Simulation summary

Mg4TiIn (#38)
functional: r²SCAN
Mg–neighbour distance averaged over the 12 closest atoms: 3.129 Å